Calculated properties

At the HSEsol level, Al31GaSi16Te16 (P2, monoclinic) shows a calculated SOC-corrected band gap of 1.36 eV, a crystallographic density D_x of 3.41 g/cm3 and a signed distance to the hull of all other phases (positive above) of 42 meV atom⁻¹.
At the HSEsol level, SnBe16Zn15Te32 (I-4m2, tetragonal) shows a calculated SOC-corrected band gap of 1.40 eV, a crystallographic density D_x of 5.48 g/cm3 and a signed distance to the hull of all other phases (positive above) of 51 meV atom⁻¹.
According to HSE06+D3, Hg2AlB3C16N16 (P3m1, trigonal) has a calculated SOC-corrected band gap of 6.05 eV, a crystallographic density D_x of 2.18 g/cm3 and a signed distance to the hull of all other phases (positive above) of 734 meV atom⁻¹.
At the HSEsol level, Be5Cd24MgSe30 (C2, monoclinic) shows a calculated SOC-corrected band gap of 1.75 eV, a crystallographic density D_x of 5.57 g/cm3 and a signed distance to the hull of all other phases (positive above) of 19 meV atom⁻¹.
According to r²SCANh, Ca8ZrTi15O40 (Cm) has a calculated SOC-corrected band gap of 4.39 eV, a crystallographic density D_x of 3.58 g/cm3 and a signed distance to the hull of all other phases (positive above) of 41 meV atom⁻¹.
According to HSEsol, Hg16CdBe15Te32 (I-4) has a calculated SOC-corrected band gap of 1.52 eV, a crystallographic density D_x of 7.11 g/cm3 and a signed distance to the hull of all other phases (positive above) of 20 meV atom⁻¹.
According to r²SCANh, ZrGa24Si7C8N24 (Cm, monoclinic) has a calculated SOC-corrected band gap of 3.54 eV, a crystallographic density D_x of 5.57 g/cm3 and a signed distance to the hull of all other phases (positive above) of 83 meV atom⁻¹.
According to r²SCANh, Zn4Mg7BaO12 (P3m1, trigonal) has a calculated SOC-corrected band gap of 3.39 eV, a crystallographic density D_x of 5.06 g/cm3 and a signed distance to the hull of all other phases (positive above) of 243 meV atom⁻¹.
According to HSEsol, Al7Mg16Ag8SbTe32 (I-42m, tetragonal) has a calculated SOC-corrected band gap of 1.67 eV, a crystallographic density D_x of 4.60 g/cm3 and a signed distance to the hull of all other phases (positive above) of 21 meV atom⁻¹.
At the r²SCANh level, CdCo7B16O32 (C2) shows a calculated SOC-corrected band gap of 3.19 eV, a crystallographic density D_x of 4.51 g/cm3 and a signed distance to the hull of all other phases (positive above) of 57 meV atom⁻¹.
At the HSEsol level, Ti7HfBa16Se32 (Cm, monoclinic) shows a calculated SOC-corrected band gap of 2.70 eV, a crystallographic density D_x of 5.06 g/cm3 and a signed distance to the hull of all other phases (positive above) of 13 meV atom⁻¹.
According to HSEsol, Al31InGe16Te16 (P2, monoclinic) has a calculated SOC-corrected band gap of 1.38 eV, a crystallographic density D_x of 4.09 g/cm3 and a signed distance to the hull of all other phases (positive above) of 2 meV atom⁻¹.